Calculated properties

Crystal, Space group, System, Theory, Remark, Result
InGa2BAs4, #25, -, CAM-B3LYP, -, V/N 21.4 Å^3/atom
Au3AgZn4, #166, under +2.25% shear between [0001] and [11-20], DFT-PBEsol, without LO-TO splitting, top zone-centre optical mode 165 cm^-1
ordered InP0.75As0.25, #156, -, DFT-HSE06, -, calculated bandgap energy 1.05 eV
MgPd2Cu, #123, -, PET-OMAD-S (machine-learned potential), doubtful: it relaxed to a cell whose proportions differ from the given one's by over 8%; without LO-TO splitting, top zone-centre optical mode 296 cm^-1
Na2MgZrSe4, P2/m, -0.5% biaxial strain in the (010) plane, HSE12, -, calculated Eg (direct) 1.767 eV
Si3C, P31m, -, DFT (LDA), -, E_form 0.07 eV/atom
Y2ZrZn, #99, -, DFT-r2SCAN, -, V/N 25.5 Å^3/atom
Ta2NbRu, #123, under biaxial strain of -2.25% in the (100) plane, DFT-PBEsol, -, V/N 16.0 Å^3/atom
MgIn2Te4, #111, -, DFT-PBEsol, -, E_form -0.43 eV/atom
MgZrTeO6, P312, +3% biaxial strain in the (11-20) plane, DFT-r2SCAN, -, E(ε) − E(0) 10.89 meV/atom; average in-plane stress (σxx + σyy)/2 (tensile > 0) 4.145 GPa
IrCuGa4, #97, -, DFT-r2SCAN, -, ρ0 × λ (∥ c) 13.23 10⁻¹⁶ Ω m²
MgAg2GeS4, #82, -, DFT-HSE06, -, calculated Eg (direct) 2.466 eV
V6PtMg, Pm-3, -, DFT-PBEsol, -, incompressibility 187 GPa
NbRu2, #71, -, SOGGA, -, electronic density of states near the Fermi level (within about 0.2 eV) 1.308 states/eV per atom; ⟨vF⟩ 3.540 10⁵ m/s
YVOSe2, #12, P = 10 GPa, DFT-r2SCAN, -, V/N 16.5 Å^3/atom
Ni2STe, P-4m2, -, DFT-r2SCAN, -, lowest zone-centre optic mode frequency (negative when imaginary) 73.59 cm^-1